Computed values

compound & symmetry & theory & result & experimental value \\
\hline
Ti$_4$W$_2$O & Fd-3m & r²SCAN & crystal density 9.40 g/cm^3; energy above the lowest-energy combination of other phases 215 meV/atom; energy of cohesion 6.05 eV/atom; total DOS at the Fermi energy 0.80 per eV per atom & - \\
Ca$_4$Tl$_3$Sn & P4/mmm & r²SCAN & crystal density 6.46 g/cm^3; energy above the lowest-energy combination of other phases 22 meV/atom; energy of cohesion 2.79 eV/atom; total DOS at the Fermi energy 0.45 per eV per atom & - \\
Ti$_3$Si & Pnma & r²SCAN & crystal density 4.32 g/cm^3; energy above the lowest-energy combination of other phases 72 meV/atom; energy of cohesion 5.14 eV/atom; total DOS at the Fermi energy 0.81 per eV per atom & - \\
Sc$_5$Ti$_6$B$_{10}$C$_6$ & P-3m1 & r2SCAN+rVV10 & crystal density 4.23 g/cm^3; energy above the lowest-energy combination of other phases 27 meV/atom; energy of cohesion 6.86 eV/atom; total DOS at the Fermi energy 0.22 per eV per atom & - \\
Ta2N3F & Amm2 & r²SCAN & crystal density 8.80 g/cm^3; energy above the lowest-energy combination of other phases 52 meV/atom; energy of cohesion 6.85 eV/atom & - \\
SrLa$_4$AcGa$_5$HfO$_{18}$ & P3 & r²SCAN & crystal density 7.63 g/cm^3; energy above the lowest-energy combination of other phases 23 meV/atom; energy of cohesion 6.15 eV/atom & - \\
NaCl-type HgO & - & r2SCAN+rVV10 & crystal density 12.74 g/cm^3; energy above the lowest-energy combination of other phases 134 meV/atom; energy of cohesion 2.11 eV/atom; total DOS at the Fermi energy 0.30 per eV per atom & HgO (Pnma): density 11.14 g/cm³ (298 K); HgO (rhombic, Pnma): cohesive energy 2.0619 eV per atom (0 K) \\
HfTi$_2$Ta$_3$ & P3m1 & r²SCAN & crystal density 12.14 g/cm^3; energy above the lowest-energy combination of other phases 117 meV/atom; energy of cohesion 6.50 eV/atom; total DOS at the Fermi energy 1.32 per eV per atom & - \\
Sc$_2$Ti$_{13}$Re$_4$Os$_2$B$_{18}$ & Cmmm & GGA-PBEsol & crystal density 8.22 g/cm^3; energy above the lowest-energy combination of other phases 48 meV/atom; total DOS at the Fermi energy 0.33 per eV per atom & - \\
Ti$_2$Ga & I4/mmm & r²SCAN & crystal density 5.66 g/cm^3; energy of cohesion 4.46 eV/atom; total DOS at the Fermi energy 0.569 per eV per atom & - \\
Li4Zn3Si2O8(O2) & C2221 & r²SCAN & crystal density 3.69 g/cm^3; energy above the lowest-energy combination of other phases 119 meV/atom; energy of cohesion 4.71 eV/atom & - \\
Mg$_2$ZrN$_2$ & P-3m1 & vdW-DF-cx & crystal density 4.09 g/cm^3; energy above the lowest-energy combination of other phases 76 meV/atom; total DOS at the Fermi energy 0.25 per eV per atom & - \\